First-principles data

BaAg2O2 in I41/amd, Ag on Ba's site, in equilibrium with the phases into which the crystal would decompose by r2SCAN with HSE06 band edges (remark: further charges may be stable) → midgap formation energy 0.26 eV
YAP (yttrium orthoaluminate), Al self-interstitial (Al_i), in the growth that favours it most by r2SCAN with HSE06 band edges (remark: further charges may be stable) → midgap formation energy 5.04 eV
α-copper indium diselenide, Mg dopant on a Cu site (Mg_Cu), in the growth that favours it most by r2SCAN with HSE06 band edges (remark: further charges may be stable) → midgap formation energy 0.00 eV
sillimanite (Al2SiO5), P dopant on a Si site (P_Si), in the growth that favours it most by r2SCAN with HSE06 band edges → midgap formation energy 0.34 eV
Ba2InNbO6 in Fm-3m, Tb on In's site, in the growth that favours it most by r2SCAN with HSE06 band edges (remark: further charges may be stable) → midgap formation energy 0.25 eV
breyite (calcium metasilicate) in P-1, #2, Er dopant on a Ca site (Er_Ca), site 2i at 0.24 0.26 0.0, in the growth that favours it most by r2SCAN with HSE06 band edges (remark: further charges may be stable) → midgap formation energy -0.74 eV
AgYTe2 in P-421m, #113, Ag vacancy (V_Ag), in the growth that favours it most by r2SCAN+rVV10 with HSE06 band edges → midgap formation energy 0.06 eV
TaLaBa2O6 in P21/c, #14, O vacancy (V_O), site 4e at 0.2 0.0 0.27, in the growth that favours it most by r2SCAN with HSE06 band edges (remark: further charges may be stable) → midgap formation energy -1.54 eV
ordered Cd0.2Zn0.8O in I-4m2, #119, F dopant on an O site (F_O), site 4f at 0 0.5 0.06, in the growth that favours it most by r2SCAN with HSE06 band edges → midgap formation energy -0.62 eV
WZ indium arsenide, C dopant on an As site (C_As), in the growth that favours it most by r2SCAN+rVV10 with HSE06 band edges → midgap formation energy 2.62 eV
CaSiB2O6 in R-3, #148, Ho dopant on a Ca site (Ho_Ca), in the growth that favours it most by r2SCAN with HSE06 band edges → midgap formation energy 0.20 eV
MgSrB2O5 in P21/c, #14, Be dopant on a B site (Be_B), site 4e at 0.18 0.09 0.43, in the growth that favours it most by r2SCAN with HSE06 band edges → midgap formation energy 1.06 eV
BiCa2SrN in P4/mmm, #123, N vacancy (V_N), in the growth that favours it most by r2SCAN+rVV10 with HSE06 band edges (remark: further charges may be stable) → midgap formation energy -0.11 eV
Sn2CdMgAs4 in I-4, #82, In dopant on a Cd site (In_Cd), in the growth that favours it most by r2SCAN+rVV10 with HSE06 band edges (remark: further charges may be stable) → midgap formation energy -0.15 eV
chalcopyrite MgSnAs2 in I-42d, Sb on Sn's site, in the growth that favours it most by r2SCAN+rVV10 with HSE06 band edges → midgap formation energy 0.66 eV
ordered Mg0.5Zn0.5Se in Pmn21, #31, Li dopant on a Zn site (Li_Zn), in the growth that favours it most by r2SCAN+rVV10 with HSE06 band edges (remark: further charges may be stable) → midgap formation energy 0.12 eV
LiBeP in P4/nmm, Cu on Be's site, in the growth that favours it most by r2SCAN with HSE06 band edges → midgap formation energy -0.04 eV
BiSbTe3 in R3m, #160, Sb vacancy (V_Sb), in the growth that favours it most by r2SCAN+rVV10 with HSE06 band edges (remark: further charges may be stable) → midgap formation energy 0.13 eV
Bi3LaTe6 in P21/m, #11, Te vacancy (V_Te), site 2e at 0.12 0.25 0.48, in the growth that favours it most by r2SCAN+rVV10 with HSE06 band edges (remark: further charges may be stable) → midgap formation energy 1.14 eV
Ga2TeS2 in I41md, S on Te's site, in the growth that favours it most by r2SCAN+rVV10 with HSE06 band edges → midgap formation energy 0.27 eV
aluminum tantalate (AlTaO4) in I41md, #109, N dopant on an O site (N_O), site 8b at 0 0.19 0.76, in the growth that favours it most by r2SCAN with HSE06 band edges (remark: further charges may be stable) → midgap formation energy 2.07 eV
Ta2SnO6 in C2/c, #15, In dopant on a Sn site (In_Sn), in the growth that favours it most by r2SCAN with HSE06 band edges → midgap formation energy 0.94 eV
BiMgBa2Sb in Cmc21, #36, Bi vacancy (V_Bi), in the growth that favours it most by r2SCAN+rVV10 with HSE06 band edges → midgap formation energy 1.02 eV
ScTiSbO6 in P-31c, N on O's site, in the growth that favours it most by r2SCAN with HSE06 band edges (remark: further charges may be stable) → midgap formation energy 3.63 eV